With DFT (r2SCAN), we obtain for BaRu$_4$Sn$_6$ [#121] a formation enthalpy of -0.2 eV per atom.
With r2SCAN, against HSE06's band edges, we obtain for Be replacing Al in YAl$_7$N$_8$ [#8] a donor CTL below the CB minimum of 3.13 eV, an ionisation energy of the defect's deepest level with respect to the closer band edge of 1.58 eV, an acceptor level position above E$_v$ of 1.58 eV, a defect capture barrier E$_b$ (classical) of 1.08 eV and a photon energy at the acceptor emission maximum of 2.01 eV.
With r2SCAN+U, we obtain for Ag$_3$V$_4$O$_{12}$ [#13] a modulus of rigidity (G) of 11 GPa and an elastic modulus (E) of 31 GPa.
Calculations on interstitial F in beta-GaSe [P63/mmc] with the study of a defect in DD-RSH-CAM (in r2SCAN+rVV10's lattice) yield a DD-RSH-CAM donor transition level below the conduction band minimum of 1.12 eV, a defect acceptor level above the VBM (DD-RSH-CAM) of 1.07 eV and a deepest defect level from the nearest band edge (DD-RSH-CAM) of 1.07 eV.
With DFT (r2SCAN), we obtain for ZrNiGe2 [Pbam] (elements: metals) a minimum swap energy ΔE$_{swap}$ over pairs of unlike atoms of 1.88 eV.
Calculations on LiHf$_2$Al$_3$ [#166] with DFT (r2SCAN) yield a root-mean-square band velocity at E$_F$ of 4.08 10⁵ m/s, a Drude plasma frequency for E ∥ a of 3.09 eV, a b-axis plasma frequency of 3.09 eV and a c-axis plasma frequency of 2.57 eV.
Calculations on Pt$_{18}$Sn$_{12}$Sb$_{24}$F [#1] (no spin) with DFT (r2SCAN) yield a density of 10.14 g/cm^3, a cohesive energy per atom of 4.22 eV per atom and a Fermi-level density of states of 0.24 per eV per atom.
With DFT (r2SCAN), we obtain for Ho$_2$IrGe [#11] (remark: 4f levels left out) a theoretical energy band gap of 0.0 eV.
With hybrid DFT (HSE06), we obtain for In8Tc(PF6)7F6 [P1] a theoretical energy band gap of 2.0 eV.
With r2SCAN+rVV10, we obtain for ErSb$_{24}$As$_7$S$_{48}$ [#8] a formation enthalpy of -0.3 eV per atom.
With DFT (r2SCAN), we obtain for D022 VNi$_3$(110) surface (no spin) an E$_{surf}$ of 3.0 J m⁻².
With r2SCAN+rVV10, we obtain for Na2HfTe3 [C2/m] a magnetization M of 0.0 μB per atom.